bulk crystalline CaF2 (space group Fm-3m), etch reaction CaF2(s) + 2 H2(g) → CaH2(g) + 2 HF(g) by rev-vdW-DF2//r2SCAN+rVV10 (remark: only r2SCAN+rVV10 has a lab check's verdict) => overall reaction energy per atom removed 8.76 eV